{"formula": "non-crystalline In–Ga–Zn oxide with [In]:[Ga]:[Zn] = 2:1:2", "case": "In atom (bonded to 6 O; 3.28 Å from the defect) at an O vacancy (charge +2; the missing O was bonded to 3 In and 1 Zn; nearest metals In at 2.1 Å, Zn at 2.1 Å, In at 2.3 Å, In at 2.7 Å and In at 3.3 Å)", "xc": "LAK on r2SCAN geometries", "remark": "such values missed their lab check, which had only other elements; a learned potential made the glass", "quadrupole coupling C_Q of ¹¹⁵In [MHz]": -231}
{"formula": "bare Si(100), with buckled dimers (p(2×2))", "case": "recoil ejection of Si from the surface, kick along the outward normal to the Si atom, which has 4 Si-Si bonds to the surface and lies 1.46 Å below the highest atom, 1.18 nm² cell at 0 K, one trajectory after a recoil of 10.49 eV", "xc": "r2SCAN molecular dynamics", "force pulling the Si back (at 6.46 fs) [eV/Å]": 3.78, "force pulling the Si back (at 13.54 fs) [eV/Å]": 3.42, "force pulling the Si back (at 20.03 fs) [eV/Å]": 2.29, "force pulling the Si back (at 28.39 fs) [eV/Å]": 1.55, "force pulling the Si back (at 37.37 fs) [eV/Å]": 1.71, "force pulling the Si back (at 47.3 fs) [eV/Å]": 1.99}
{"formula": "bare Cu(111)", "case": "reaction [C6H6N]* + Hf(NO3)4 → NO3* + [C6H6N]Hf(NO3)3 at a full inhibitor layer of aniline (bound by aniline → C6H6N* + ½ H2; 5.4 per nm²), less one molecule per cell,, 1.48 nm² cell", "xc": "r2SCAN+rVV10", "remark": "a surface atom is drawn up, over an unknown barrier; an unconfirmed saddle", "reacting Hf-N distance at the transition state [Å]": 2.45, "reacting Hf-O distance at the transition state (shorter of two) [Å]": 2.28, "reacting Hf-O distance at the transition state (longer of two) [Å]": 2.73, "reacting O-Cu distance at the transition state [Å]": 2.52, "reacting N-Cu distance at the transition state [Å]": 1.97}
{"formula": "non-crystalline InGaZnO4 formed by cooling at 270 kelvin per picosecond", "case": "In atom (bonded to 5 O at 2.07 to 2.23 Å), defect-free, quenched sample 4", "xc": "r2SCAN with semicore states", "remark": "such values missed their lab check, which had only other elements; a learned potential made the glass; the sign means little, as η is near 1", "quadrupole coupling C_Q of ¹¹⁵In [MHz]": -133}
{"formula": "non-crystalline In–Ga–Zn oxide with [In]:[Ga]:[Zn] = 1:3:2", "case": "O atom (bonded to 1 In and 2 Ga at 1.82 to 2.09 Å), defect-free, quenched sample 2", "xc": "HSE06 on r2SCAN geometries", "remark": "such values missed their lab check; a learned potential made the glass", "quadrupole coupling C_Q of ¹⁷O [MHz]": 4.75}
{"formula": "an isolated pair of neutral Ca and Pd atoms", "case": "lowest electronic state found, classical scattering by the repulsive part of the potential, Pd striking Ca at rest, by laboratory energy", "xc": "scalar-relativistic r2SCAN", "remark": "not checked against measurements", "nuclear stopping cross section (at 366 eV) [eV Å²]": 559, "nuclear stopping cross section (at 1097 eV) [eV Å²]": 1060, "nuclear stopping cross section (at 3655 eV) [eV Å²]": 1950, "nuclear stopping cross section (at 10966 eV) [eV Å²]": 2930}
{"formula": "protolytic elimination of CH4 from B(CH3)3 + HCl to form BCl(CH3)2 in the gas phase", "xc": "transition-state theory with Eckart tunneling on r2SCAN-D4//ωB97X-D3(BJ)", "remark": "the same calculation in ωB97M-V missed its lab check on rates", "log10 of the rate constant in cm³ molecule⁻¹ s⁻¹ (100 °C, high-pressure limit)": -21.8, "log10 of the rate constant in cm³ molecule⁻¹ s⁻¹ (200 °C, high-pressure limit)": -20.0, "log10 of the rate constant in cm³ molecule⁻¹ s⁻¹ (300 °C, high-pressure limit)": -18.8, "log10 of the rate constant in cm³ molecule⁻¹ s⁻¹ (400 °C, high-pressure limit)": -17.9}
{"formula": "SiH4 on the clean TiO2-terminated tetragonal SrTiO3(001) surface", "case": "coverage 0.83 per nm², intact", "xc": "rev-vdW-DF2//r2SCAN+rVV10", "remark": "not checked against measurements; the real surface's reconstruction is left out", "adsorption energy (negative if bound) [eV]": -1.08}